Calculated properties

| compound | symmetry | system | method | electron affinity [eV] | lab value |
|---|---|---|---|---|---|
| 3R-MoS2 | R3m, #160 | two-dimensional structure, 1-layer | DFT-LDA | 4.51 | MoS2 (P63/mmc): electron affinity = 4 eV |